| Formula | Symmetry | Method | Work function [eV] |
|---|---|---|---|
| (331)-oriented cubic Pd6In2B surface | Fm-3m | r2SCAN meta-GGA | 4.49 |
| (131)-oriented monoclinic Hf2NbC2 surface | C2/c | r2SCAN meta-GGA | 3.75 |